DFT results

SiMe3Cl adsorbed on β-Si3N4(0001) with 6.0 F and 6.0 NH per nm², non-dissociative adsorption, θ = 0.67 nm⁻² by r2SCAN+rVV10 -> net Bader charge of the adsorbate 0.04 e, adsorption-induced vacuum level shift -0.46 eV
α-AlF₃(011̄2) at the hexacoordinated surface site, ligand transfer F* + CCl4 → Cl* + CFCl3, which hands Cl to a top Al atom (originally bonded to 6 F), A = 1.92 nm² per surface cell by transition-state theory on HSE06-D3(BJ)//r2SCAN+rVV10 (remark: r2SCAN+rVV10 missed its lab check on barriers; a higher saddle may lie on the way; the barrier may be largely the molecule's release from another site; the saddle may be that of another motion) -> lg(r/s⁻¹) per free surface site at 150 °C, starting from the gas at a pressure of 1 Torr -2.9, lg(r/s⁻¹) per free surface site at 250 °C, starting from the gas at a pressure of 1 Torr -2.0, lg(r/s⁻¹) per free surface site at 350 °C, starting from the gas at a pressure of 1 Torr -1.4, log10 of the rate constant (s⁻¹) from the adsorbed state at 150 °C 2.6, log10 of the rate constant (s⁻¹) from the adsorbed state at 250 °C 4.6, log10 of the rate constant (s⁻¹) from the adsorbed state at 350 °C 5.9
TiO₂ in its rutile form, (101) film strained 25% of the way to the lattice of RhO2, space group P21/c, the ideal rutile cell's axes by r2SCAN+rVV10 (remark: not checked against measurements) -> unit-cell edge length a 4.588 Å, lattice parameter b 4.556 Å, lattice parameter c 2.954 Å, formula unit volume V_fu 30.87 Å3, max. cell-angle deviation from 90° 0.2 deg
pseudomorphic Os on bare cubic TaN(100) by GGA-PBEsol (remark: the same calculation in r2SCAN+rVV10 missed its lab check on wetting; a layer relaxed to another structure in this method; includes a change of the substrate itself; a form with a torn or sheared substrate is lower; a soft, vacancy-free slab, unlike the real crystal; the slab's layers can slide, which moves energies by 0.2 eV) -> per-atom energy of added monolayer 3 with the unstrained bulk metal as zero 0.59 eV
uncovered (111) face of CoSi₂ with a terminal silicon–cobalt–silicon trilayer, N atom (bonded to 2 H and C, and to Si of the surface) of intact adsorbed MeNH2, adsorbed at a surface density of 0.91 × 10¹⁴ per cm² by r2SCAN+rVV10 -> bonded N–H distance 1.02 Å, bonded N–C distance 1.49 Å, N(adsorbate)-Si(surface) bond distance 1.94 Å, vertical position with respect to the top non-H surface atom prior to adsorption 1.8 Å
Ni at the Σ5 (001) twist boundary in face-centred cubic Rh, one solute per 0.72 nm² of boundary area by RPBE (remark: only its sign in r2SCAN was checked against measurements) -> Rice-Wang change in work of separation per solute atom, solute at its most stable site on either fracture surface (negative if embrittling) -0.05 eV
the reaction CH2COH* → CH2CO* + H* on Ir(111) by rev-vdW-DF2 -> O-H bond length in the transition state (breaking bond) 1.37 Å, magnitude of the TS imaginary frequency with the slab atoms held fixed 1231 cm^-1, net Bader charge of the adsorbate at the transition state -0.08 e, change in forward activation energy on including zero-point energy -0.19 eV
dangling bond on an O atom bonded to three Hf, near the interface between amorphous HfO₂ and 1L MoS₂, 1.5 Å deep in a-HfO₂, measured from interface 2 by r2SCAN+rVV10 (remark: one site in one model; shallow levels aren't counted; the defect moves or rebonds away from this site) -> lowest-energy charge state when the Fermi level lies at the monolayer MoS₂ valence-band edge 1 e, equilibrium charge state (E_F at the 1L-MoS₂ CBM) -1 e
TaN (Fm-3m), randomly placed Ta vacancies, 12.0 per 100 lattice sites, or 24% of the Ta sites by r2SCAN on PBEsol geometries (remark: the perfect host distorts too) -> Fermi-level DOS per atom 0.18 states/(eV atom)
the transition state of the gas-phase silylation Rh(EtCp)(CO)2 + SiH4 → Rh(SiH3)(CO)2 + EtCpH, singlet path; EtCpH: 1-ethylcyclopentadiene by ωB97X-D3(BJ) -> magnitude of ν_imag 986 cm^-1, length of the additional Rh-H bond between the two reactants 1.71 Å, Rh–H Mayer BO (additional inter-reactant bond) 0.42, net Hirshfeld charge on the first reactant moiety 0.08 e
clean Mo(110) surface, diethyl sulfide adsorbed, cell footprint 1.12 nm², gas pressure set to 10 Pa by transition-state theory on rev-vdW-DF2//r2SCAN+rVV10 (remark: this method missed its lab check on desorption) -> log10 of the equilibrium site occupancy (fraction of sites) by the intact molecule at 250 °C, neglecting reactions 0.0
third transition state in the aqueous cleavage of the Si-N bond of Si(NH2)2(OH)-NHSiH3 (a cluster model of silicon nitride) by water (helped by NH4⁺), 3 further explicit waters, etchant at 1 mol/L, associative path; at this point: H transfer by ωB97M-V/SMD//B3LYP-D4 -> Si-N WBO (bond to leaving group) 0.40, central Si atomic charge (IAO) 1.77 e, IAO charge on the leaving N -0.93 e
Ni interstitial in a-Al₂O₃, for q = +2, averaged over cells with only the lowest-energy site of each counted by r²SCAN (remark: this method missed its lab check; a learned potential made the glass) -> nearest-neighbor distance of Ni 1.90 Å
amorphous form of Ga₂O₃, O atom (neighbours Ga at 1.81 Å (which has 4 O), Ga at 1.81 Å (4 O); 2.89 Å from the defect) at an O vacancy (charge 0; the missing O was bonded to 3 Ga; nearest metals Ga at 1.4 Å, Ga at 1.5 Å, Ga at 2.3 Å, Ga at 3.2 Å and Ga at 3.6 Å), smeared by 1 eV, energy axis anchored to the peak position measured for ZnO by r2SCAN with half a core hole (remark: such values missed their lab check; a learned potential made the glass) -> oxygen K-edge photoabsorption onset (defined by σ reaching 0.25 Mb) 532.11 eV, intensity-weighted mean energy of the O K-edge absorption (528–548 eV) 538.60 eV, O K-edge NEXAFS peak position (1st of 2) 536.4 eV, O K-edge XAS peak position (peak 2 of 2) 546.7 eV
Ni-site W in the Σ5 (310)/[001] symmetric tilt GB of NiAl with the CsCl structure, solute coverage 3.86 atoms/nm² by r2SCAN + Landauer transport (remark: this method missed its lab check on pure metals' clean boundaries; may not be converged) -> solute-induced increase in specific grain boundary resistance 0.291 fΩ m², area-specific resistance 0.865 fΩ m², mean electron reflection probability 46.4 %, area-normalised Landauer conductance, G/A 0.5362 ×10¹⁵ S/m²
the gas-phase dissociation In(iPr)2⁺ → In(iPr) + iPr⁺ by ωB97M-V//ωB97X-D3(BJ) (remark: not checked against measurements) -> dissociation energy at 0 K 2.43 eV